Calculated properties

* Ni5Nb (#65): r²SCAN density 9.290 g/cm³, mean distance to the nearest neighbour 2.493 Å, lattice constant a 3.599 Å, lattice constant b 10.60 Å, lattice constant c 3.621 Å, mean distance from the Nb site to its 12 nearest neighbours 2.547 Å
* ordered Si0.5Ge0.5 (#156): HSE calculated smallest direct gap 1.388 eV